DFT results

Hf4InC2Sb, (11-20) film, about 8 Å thick (on the ordered crystal's own axes), with Bi for the outermost Sb; DFT-HSE06; work function φ: 3.7 eV